tetragonal YScTe (P4/nmm, No. 129), V(Sc)⁰ defect, 24-atom supercell
functional: DFT (r2SCAN)
electronic density of states near the Fermi level (within about 0.4 eV): 0.746 states/eV per atom

trigonal Si4CGe3 (P3m1, No. 156), Sn(C) defect, 1 in every 4 substituted
functional: DFT (LDA)
electronic density of states near the Fermi level (within about 0.4 eV): 0.152 states/eV per atom

tetragonal MgZr2Ir3 (P4/mmm, No. 123), Ru(Ir) defect (next to 6 Ir, 4 Mg and 4 Zr), 1 in every 12 substituted
functional: DFT (LDA)
electronic density of states near the Fermi level (within about 0.4 eV): 0.503 states/eV per atom

tetragonal RuAl5 (I4/mcm, No. 140)
functional: vdW-DF3-opt1
electronic density of states near the Fermi level (within about 0.4 eV): 0.452 states/eV per atom

D03 Mn3Si
functional: r2SCAN-L
electronic density of states near the Fermi level (within about 0.4 eV): 0.805 states/eV per atom
spin polarisation in the vicinity of the Fermi level: -14.57 %
largest on-site spin moment: 1.608 Bohr magnetons
experimental value: ordered moment 0.19 μB (D0_3, for Mn, 4.2 K, B/D sites)

hexagonal SrNb6Sn6 (P6/mmm, No. 191)
functional: OFR2
electronic density of states near the Fermi level (within about 0.4 eV): 0.566 states/eV per atom

cubic Sr8Rh5 (Pm-3m, No. 221), V(Rh)⁰ defect (site 3 of 3), 26-atom supercell
functional: DFT-PBEsol
electronic density of states near the Fermi level (within about 0.4 eV): 0.654 states/eV per atom

hexagonal ZrPtSi (P6_3mc, No. 186)
functional: hybrid DFT (HSE06)
electronic density of states near the Fermi level (within about 0.4 eV): 0.199 states/eV per atom

tetragonal CuMn2S4 (I4_1/amd, No. 141), Zn(Mn) defect, 1 in every 8 substituted
functional: DFT (r2SCAN)
electronic density of states near the Fermi level (within about 0.4 eV): 0.318 states/eV per atom
spin polarisation in the vicinity of the Fermi level: 84.83 %
total spin moment ms of the cell: 23 Bohr magnetons
largest on-site spin moment: 3.697 Bohr magnetons

tetragonal La2Cu4AlSn3 (P-4m2, No. 115), V(Cu)⁰ defect (site 2 of 3), 30-atom supercell
functional: hybrid DFT (HSE06)
electronic density of states near the Fermi level (within about 0.4 eV): 0.349 states/eV per atom

orthorhombic Ti3Nb2VN6 (Pmm2, No. 25), Bi(Nb) defect (site 1 of 2), 1 in every 8 substituted
functional: DFT (r2SCAN)
electronic density of states near the Fermi level (within about 0.4 eV): 0.442 states/eV per atom

orthorhombic SrCuO2, Mg(Cu) defect, 1 in every 8 substituted
functional: DFT (r2SCAN)
electronic density of states near the Fermi level (within about 0.4 eV): 0.209 states/eV per atom

monoclinic Sb2AsS2 (C2/m, No. 12), Ga(As) defect, doped with 16.7% gallium
functional: rVV10
electronic density of states near the Fermi level (within about 0.4 eV): 0.058 states/eV per atom

trigonal TaWN (P3m1, No. 156), V(Ta)⁰ defect, 27-atom supercell
functional: DFT-PBEsol
electronic density of states near the Fermi level (within about 0.4 eV): 0.450 states/eV per atom

tetragonal RuAuZn2 (P4/mmm, No. 123), V(Au)⁰ defect, 32-atom supercell
functional: DFT (r2SCAN)
electronic density of states near the Fermi level (within about 0.4 eV): 0.417 states/eV per atom

tetragonal IrCoPt (I4mm, No. 107), Au(Ir) defect, 1 in every 18 substituted
functional: r2SCAN+rVV10
remark: doubtful
electronic density of states near the Fermi level (within about 0.4 eV): 0.991 states/eV per atom
spin polarisation in the vicinity of the Fermi level: 0.91 %
total spin moment ms of the cell: 0.898 Bohr magnetons
largest on-site spin moment: 2.138 Bohr magnetons

rhombohedral Sc4AuAg2In (R-3m, No. 166), V(Au)⁰ defect, 32-atom supercell
functional: r2SCAN+SOC
electronic density of states near the Fermi level (within about 0.4 eV): 0.809 states/eV per atom

Mn3Ge (I4/mmm), neutral Mn-on-Ge antisite, 32-atom cell
functional: WC
electronic density of states near the Fermi level (within about 0.4 eV): 0.752 states/eV per atom
spin polarisation in the vicinity of the Fermi level: -28.80 %
total spin moment ms of the cell: 8.295 Bohr magnetons
largest on-site spin moment: 2.588 Bohr magnetons

orthorhombic La2AlGa (Cmcm, No. 63)
functional: vdW-DF3-opt1
electronic density of states near the Fermi level (within about 0.4 eV): 0.681 states/eV per atom

tetragonal Ba4BiSe2 (I4_1/amd, No. 141), La(Ba) defect, 1 in every 16 substituted
functional: TM
electronic density of states near the Fermi level (within about 0.4 eV): 0.703 states/eV per atom

hexagonal Ti4GaGeN2 (P-6m2, No. 187), Pb(Ga) defect, 1 in every 4 substituted
functional: v2-sregTM
electronic density of states near the Fermi level (within about 0.4 eV): 0.522 states/eV per atom

tetragonal Ti2VSi2 (P4/mbm, No. 127)
functional: DFT-PBEsol
electronic density of states near the Fermi level (within about 0.4 eV): 0.622 states/eV per atom

Ti2Ni4CdGa (P4/mmm), Zn substituting for Ga, 1 in 4
functional: hybrid DFT (HSE06)
electronic density of states near the Fermi level (within about 0.4 eV): 0.556 states/eV per atom

cubic TiPtCu4 (F-43m, No. 216)
functional: HISS
electronic density of states near the Fermi level (within about 0.4 eV): 0.305 states/eV per atom

tetragonal RuPt2CuAl8 (P422, No. 89), V(Pt)⁰ defect (next to 8 Al and 2 Cu), 24-atom supercell
functional: r2SCAN-L
electronic density of states near the Fermi level (within about 0.4 eV): 0.438 states/eV per atom

orthorhombic Nb2WCo4Ag (Pmmm, No. 47)
functional: DFT (r2SCAN)
electronic density of states near the Fermi level (within about 0.4 eV): 0.872 states/eV per atom

cubic TiBi (P2_13, No. 198)
functional: MS-PBEl
electronic density of states near the Fermi level (within about 0.4 eV): 0.657 states/eV per atom

Sc2ZnGa (Fm-3m)
functional: WC
electronic density of states near the Fermi level (within about 0.4 eV): 0.657 states/eV per atom

TiNb4TaC6 (P1), neutral Nb vacancy (site 1 of 4), 36-atom cell
functional: DFT (r2SCAN)
electronic density of states near the Fermi level (within about 0.4 eV): 0.288 states/eV per atom

monoclinic Zr2Ti6Si7Ge (Cm, No. 8), V(Si)⁰ defect (site 1 of 5), 32-atom supercell
functional: hybrid DFT (HSE06)
electronic density of states near the Fermi level (within about 0.4 eV): 0.389 states/eV per atom

cubic Ag3AsO4 (P-43n, No. 218), Cd(Ag) defect, 1 in every 12 substituted
functional: DFT (LDA)
electronic density of states near the Fermi level (within about 0.4 eV): 0.051 states/eV per atom

Pd5Au2Al (I4/mmm), neutral Pd vacancy (next to 4 Al and 8 Pd), 32-atom cell
functional: DFT-PBEsol
electronic density of states near the Fermi level (within about 0.4 eV): 0.609 states/eV per atom